Simulation summary

With ωB97X-D3(BJ), we obtain for the transition state of the gas-phase abstraction Cu(acac)2 + O → Cu(CH3C(O)CHC(CH2)O)(acac) + OH (doublet path; acac: acetylacetonate) a C-H distance (breaking bond) of 1.28 angstrom, a Mayer bond order of the breaking C–H bond of 0.58, an O···H separation in the nascent bond of 1.26 angstrom and an O–H Mayer bond order (forming bond) of 0.40. With r2SCAN + transition-state theory with a kT/h prefactor, we obtain for a Ge dangling bond with mixed back-bonding (two Si, one Ge) near SiO₂-covered relaxed Si₀.₅Ge₀.₅(001) (0.5 Å into the Si0.5Ge0.5 from interface 2, total charge 0, reaction: Ge• + NH3 → Ge-NH2 + H) (remark: one path at one site in one model; the bonds that change differ from those named; the released atom ends up bonded, not free; not checked against measurements) a log10(k_rev/s⁻¹) with zero-point energy correction at 125 °C of 8.8 and a log10(k_rev/s⁻¹) with zero-point energy correction at 400 °C of 10.7. With G0W0@r2SCAN + r2SCAN+rVV10 relaxation energies, we obtain for interstitial Pt (Ptᵢ) in paraguanajuatite (Bi₂Se₃) (remark: a lower state may be missing; spin-orbit coupling matters here, and is left out; less sure for a partly filled d or f shell; a charge may not be stable; not converged with the cell's size; not checked against measurements) a (4+/3+) level relative to the valence band maximum of 0.06 eV and a (3+/2+) level relative to the valence band maximum of 0.15 eV. Calculations on CH₃CHOH on CH₂CHCH₂/Rh(111) at a precoverage of 3.0 CH₂CHCH₂/nm² (A = 1.01 nm²) with r2SCAN+rVV10//rev-vdW-DF2 (remark: the same calculation in rev-vdW-DF2 missed its lab check on clean surfaces; the slab's lower magnetic state isn't used) yield an E_form (ref. CH₄(g), H₂O(g), H₂(g)) of 1.80 eV and a change in adsorption energy relative to the clean surface (positive = weaker binding) of 0.50 eV. Calculations on a C atom (in C2H5S; bonded to 3 H and C) of reacted EtSH (split into C2H5S (on W) and H (on W)) on W(110) with half a monolayer of O adsorbed at three-fold hollows in a (2×1) pattern (adsorbed at an areal density of 0.88/nm²) with r2SCAN+rVV10 (remark: other products may be lower) yield a d(C–H) of 1.09 angstrom, an internuclear distance of the carbon-carbon bond of 1.51 angstrom and a height h above the top non-H atom of the adsorbate-free slab of 2.6 angstrom. With r2SCAN+rVV10, we obtain for the reaction GeH4(g) → GeH3* + H* (dissociative adsorption; GeH3 goes to the Ga atom and H to the P atom) at two bonded surface atoms (bare Ga and bare P) on pristine GaP(110) (simulation cell of area 1.25 nm²) a ΔZPE‡ relative to the adsorbed pre-reaction complex of -0.09 eV, a ΔE_ZPE of the TS, referenced to infinitely separated reactants of -0.06 eV, a zero-point correction to the adsorption energy of the unreacted molecule of 0.03 eV and a zero-point correction to the energy of reaction, from isolated reactants to the product of 0.03 eV. With r2SCAN on r2SCAN+rVV10 geometries, we obtain for an O atom (in C9H21O3Ti; bonded to C and Ti) of the adsorbed product of the step O-H* + Ti(OiPr)4 → O-Ti(OiPr)3* + iPrOH on chlorinated (0001) surface of α-Al₂O₃ carrying 5.1 terminal (singly bonded) Cl and 5.1 bridging OH per nm² (adsorbed at an areal density of 0.73/nm²) (remark: the product may have lower forms) a ground-state Bader charge of O of -1.05 e, a final-state Bader charge of O, including the core-hole charge of -0.67 e and a gain in QTAIM electron population of the adsorbate due to the core hole (exaggerates the charge transfer) of 0.27. With DFT-HSE06, we obtain for a complex of substitutional B on the Ga site and a missing Ga atom (BGa–VGa) in As1 Ga1 (charge -2, spin 1/2, about Cs symmetry, nucleus: Ga with 4 As at 2.44 to 2.50 Å, 2.5 Å from the atom with the most spin, mean of 2 alike) (remark: the isotropic part lacks core polarization) a smallest-magnitude principal value of the ⁶⁹Ga hyperfine tensor of -36.8 MHz, a gallium-69 hyperfine parameter along the principal axis of second-strongest coupling of -46.2 MHz and a ⁶⁹Ga A-tensor eigenvalue of largest magnitude of -49.7 MHz. Calculations on a polar o-phase (Pca21) Hf₀.₅Zr₀.₅O₂ (010) film with 6 layers of metal ions and vacuum on both sides (polar along c, Hf and Zr ordered in alternate layers, after adsorption of 1 NH₃ on each face of the 27 Å² cell) with HSE06 on r2SCAN+rVV10 geometries (remark: not checked against measurements; the bare film is only metastable; sensitive to the arrangement of H) yield a Δ(E_vac − E_VBM) relative to the bare film (bulk VBM, mean of the two faces) of -2.09 eV. With RPBE, we obtain for Sn segregated to the coincidence interface between Mo(110) and Ti(0001) (1.05 nm² of interface per solute atom, supercell with 15:14 surface cells, rotation angle 0.4°, in-plane strains in Ti of 1.4% and -0.6%) (remark: the same calculation in r2SCAN missed its lab check; an idealized interface, with no sites tried inside the Ti; the partner has distorted; a lower, rearranged form isn't counted; the host has moments that may be an artifact) a Rice-Wang strengthening energy per solute atom (positive = strengthening, negative = embrittling), solute remaining on the Ti surface of -1.14 eV. Calculations on a Si atom (bonded to 1 O at 1.62 Å and 3 Si at 2.33 to 2.35 Å; bonded to the added O; 2.8 Å into the Si from the Si/SiO2 interface at the channel's upper face) at interstitial O (charge 0; 3.5 Å into the Si from the Si/SiO2 interface at the channel's upper face) in a stack of Si(001)/SiO₂/HfO₂ stack with HSE06 ΔSCF (remark: atoms' shifts narrowly missed their lab check; one small model of the interface; the frozen core made Si's shifts 12% too large in test molecules) yield a Si 2p binding energy shift with respect to the average in the interior of defect-free silicon of 0.79 eV. Calculations on the reaction CH3OH* → CH2OH* + H* on Mo(110) precovered with 8.9 Cl per nm² (1.12 nm² cell) with harmonic transition-state theory on optB88-vdW//rev-vdW-DF2 (remark: the same calculation in rev-vdW-DF2 missed its lab check on clean surfaces' barriers; the layer rearranges into a higher form than its reference, and a lower one may exist) yield a log10 of the forward rate coefficient in s⁻¹ at 200 °C of -5.9, a log10 of the forward rate coefficient in s⁻¹ at 300 °C of -3.1, a log10 of the forward rate coefficient in s⁻¹ at 400 °C of -1.1, a 300 °C reverse rate constant per site at unit coverages, log10(k/s⁻¹) of 9.6 and a log10 of the reactive sticking coefficient at 300 °C, neglecting site blocking by the layer of -15.5. With a collision-limit estimate on PBE0-D3(BJ), we obtain for the gas-phase reaction RhCp(CO)(NCMe) → RhCp(NCMe) + CO (NCMe: acetonitrile) (remark: not checked against measurements) a maximum possible log10 k∞ at 300 °C, k∞ in s⁻¹ of -1.2 and a maximum possible log10 k∞ at 400 °C, k∞ in s⁻¹ of 1.7. With RPBE//rev-vdW-DF2, we obtain for *SiClF₂ → *SiF₂ + *Cl on the Si/Ti-terminated Ti₅Si₃(0001) facet (remark: not checked against measurements; the program warned about an electronic state) a reaction energy for separately adsorbed reactants and products of -0.95 eV. With DD-r2SCAN, we obtain for a complex of substitutional Al on the Ge site and substitutional As on the Ge site (AlGe–AsGe) in rutile GeO₂ (lowest formation energy configuration for each q) (remark: not checked against measurements) a P_min (q = 0), lowest principal value of the elastic dipole tensor P_ij (P > 0 for expansion) of -4.4 eV, a median of the three elastic dipole tensor eigenvalues for the defect with charge 0 (positive when the crystal tends to expand) of -3.2 eV and a largest principal value of the elastic dipole tensor in charge state 0 (positive for lattice expansion) of -1.6 eV. With DFT-r2SCAN, we obtain for a freestanding 0.65 nm thick membrane with (112̄0) surface orientation, made of hexagonal Mo1 P1 in No. 187 (4-atomic-layer slab, ordered N adsorption on the top side at a coverage of 5.6 × 10¹⁴ atoms/cm², conduction along [11̄00] at 300 K) (remark: not checked against measurements; magnetic here, unlike the bulk, perhaps spuriously; functionals differ widely on its moments) a ballistic Landauer conductance per width of 2.76 G₀/nm, a ballistic Landauer conductance per cross-sectional area G/A of 0.331 ×10¹⁵ S/m², a (G_bal/A)/(G_bal/A)_bulk of 0.557, a CRTA conductivity divided by the bulk value at identical τ of 0.214, a majority-spin ballistic conductance fraction G_maj/(G_maj + G_min) of 65 % and a ballistic conductance ratio G/G_clean (same crystallographic direction) of 1.08. With r2SCAN on HSE06 geometries, we obtain for S on O's site next to a vacancy of O in monoclinic HfO2 in P21/c (charge -1, spin 1/2, on the O site with 3 Hf at a mean 2.08 Å and the O site with 3 Hf at a mean 2.08 Å, about C1 symmetry, nucleus: Hf with 5 O at 2.12 to 2.37 Å and 1 S at 2.37 Å, with the most spin) (remark: hardly checked against measurements for such a metal; this charge is never the stable one; the orbital term is left out, and may be large; the isotropic part lacks core polarization) a ¹⁷⁷Hf isotropic hyperfine parameter a_iso of 19.8 MHz and an axial part (A∥ − A_iso)/2 of the ¹⁷⁷Hf hyperfine tensor of -5.83 MHz. Calculations on the reaction CH3* → CH2* + H* on Si-terminated NbSi2(10-12) precovered with 7.8 CH3 per nm² (1.53 nm² cell) with harmonic transition-state theory on rev-vdW-DF2 (remark: this method missed its lab check on clean surfaces' barriers; the surface itself rearranges; the layer rearranges into a higher form than its reference, and a lower one may exist; may include a further rebuilding of the surface) yield a log10 of the forward rate coefficient in s⁻¹ at 200 °C of 7.5, a log10 of the forward rate coefficient in s⁻¹ at 300 °C of 8.4 and a log10 of the forward rate coefficient in s⁻¹ at 400 °C of 9.1. Calculations on substitutional K on the Si site (KSi) in cubic Mo3 Si1 in No. 223 with RPBE on r2SCAN geometries (remark: not checked against measurements) yield a heat of solution of potassium (references: bulk K and bulk Si) of 9.03 eV. Calculations on rutile GeO₂ (P42/mnm) with Ti/(Ti+Ge) = 2.08% (7.5×10²⁰ cm⁻³) (neutral dopants in a periodic supercell, undoped r2SCAN lattice parameters, without SOC) with TASK on r2SCAN geometries (remark: not checked against measurements) yield a mean energy of the second-lowest Ti d level in the conduction band above the valence band edge of 6.17 eV, a lowest energy of the second-lowest Ti d-like level lying in the conduction band, measured from the valence-band maximum of 5.70 eV, a top of the second-lowest Ti d-derived conduction-band level, measured from the valence band maximum of 6.46 eV, a filling fraction of the second-lowest-lying Ti d state in the conduction band of 0.0 % and a percentage of the second-lowest Ti d level in the conduction band residing on the Ti atom of 42 %. Calculations on the elementary step MoBr₂* + * → MoBr* + Br* on Mo₅Si₃(110) with Si termination with r2SCAN+rVV10//rev-vdW-DF2 (remark: this method puts whole depositions too far uphill) yield a reaction energy for separately adsorbed reactants and products of 0.52 eV. With r2SCAN-D4//ωB97X-D3(BJ), we obtain for the gas-phase conversion of Al(CH₃)(NH₂)₂ to Al(NH₂)₃ via protonolysis by NH₃ with release of CH₄ a molar reaction enthalpy Δ_rH at T = 298 K of -84.0 kJ mol⁻¹. Calculations on the reaction Ir(C2H4)2(Cp)* → Ir(C2H4)(Cp)* + C2H4* on Ir(111) precovered with 3.7 NH per nm² (A = 1.61 nm²) with harmonic transition-state theory on r2SCAN+rVV10//rev-vdW-DF2 (remark: the same calculation in rev-vdW-DF2 missed its lab check on clean surfaces' barriers; the layer has a lower arrangement that the search missed; the search may have missed a lower arrangement of the layer; a lower path, on which other bonds change too, may exist; DFT didn't follow the whole path; may be too fast, as any rise to the separated fragments isn't counted) yield a log10 of the forward rate coefficient in s⁻¹ at 200 °C of -6.8, a log10 of the forward rate coefficient in s⁻¹ at 300 °C of -3.6, a log10 of the forward rate coefficient in s⁻¹ at 400 °C of -1.3 and a log10 of the reactive sticking coefficient at 300 °C, neglecting site blocking by the layer of -11.7. Calculations on the etch step (*N)SiF3 + H2S(g) → *NH + SiF3(SH)(g) (H2S breaking the last Si-N back bond; once the site has reacted with 2 HF; the site also has a dative bond) on β-Si₃N₄(0001) with NH₂ and NH coverages of 6.0 and 6.0 nm⁻² (in-plane cell area of 1.50 nm²) with transition-state theory on HSE06-D3(BJ)//r2SCAN+rVV10 (remark: r2SCAN+rVV10 missed its lab check on barriers; other bonds change too; the reference surface relaxed to a lower form) yield a log10 reaction rate (s⁻¹ per free site, from gas, 1 Torr, 25 °C) of -12.0, a log10 reaction rate (s⁻¹ per free site, from gas, 1 Torr, 250 °C) of -6.0, a log10 reaction rate (s⁻¹ per free site, from gas, 1 Torr, 600 °C) of -2.6, a log10 of the forward rate constant (s⁻¹) at 25 °C, starting from the adsorbed reactant of -8.0, a log10 of the forward rate constant (s⁻¹) at 250 °C, starting from the adsorbed reactant of 0.4 and a log10 of the forward rate constant (s⁻¹) at 600 °C, starting from the adsorbed reactant of 5.0.